| crystal | symmetry | method | remark | energy of formation [eV/atom] |
|---|---|---|---|---|
| Al3BN4 | P-6m2, hexagonal | DFT-LDA | doubtful: it relaxed to a cell whose proportions differ from the given one's by over 8% | -0.85 |